Computed values

crystal & system & theory & remark & isotropic part of the 75As hyperfine tensor at the atom with the largest spin, charge state -1 [MHz] \\
\hline
O_i near the Al$_{2}$O$_{3}$/GaAs(001) interface with Ga termination & 8.1 Å into the GaAs from interface 2, the lower cation-terminated (001) face of GaAs against Al2O3, bonded to 1 As + 1 Ga at charge 0, bonded to 4 Ga at charge -2 & HSE06 hybrid DFT & one site in one model; this method missed its lab check & 174.0 \\
As on Ga's site near the interface of Al2O3 on cation-terminated In0.5Ga0.5As(001) & 0.6 Å into the In0.5Ga0.5As from interface 1, the upper cation-terminated (001) face of In0.5Ga0.5As against Al2O3, at a site bonded to 2 As + 2 O & HSE06 hybrid DFT & one site in one model; this method missed its lab check & 305.9 \\